Q: What does DFT-PBEsol give for a (100)-oriented surface of HfTiO4 (hafnium titanate) (space group #4) (14.6 Å film)?
A: The E_vac − E_CBM is 5.00 eV.

Q: What does PBE+D3(BJ) give for a sheet of HfZrTiS6 (space group R3) (2 layers)?
A: The E_vac − E_CBM is 5.56 eV.

As measured, the (110) surface of GaSb (F-43m) has an electron affinity of 4.06 eV (single crystal, (110) face, photoelectric threshold minus gap).
Q: What does DFT (r2SCAN) give for a (110)-oriented surface of zinc-blende gallium(III) antimonide (space group #216) (10.8 Å film)?
A: The E_vac − E_CBM is 4.00 eV.

Experiment gives SrTiO3 (Pm-3m) an electron affinity of 3.9 eV.
Q: What does PBE+U give for a (100)-oriented surface of antiferrodistortive strontium titanium oxide (11.1 Å film)?
A: The E_vac − E_CBM is 3.08 eV.

Task: estimate the DFT-PBE result for a (10-10)-oriented surface of hexagonal diamond (carbon) (17.4 Å film, hydrogen-capped).
Answer: E_vac − E_CBM 0.97 eV

Q: What does hybrid DFT (HSE06) give for a 2D sheet of tetradymite-type Sb2SeTe2 (2 layers)?
A: The E_vac − E_CBM is 4.28 eV.

Q: What does DFT (LDA) give for the (11-20) surface of GaAlN2 (space group R3m) (9.5 Å film)?
A: The E_vac − E_CBM is 3.94 eV.

Q: What does rVV10 give for a 2D sheet of InGaSe2 (space group #8) (2 layers) (remark: doubtful)?
A: The E_vac − E_CBM is 4.28 eV.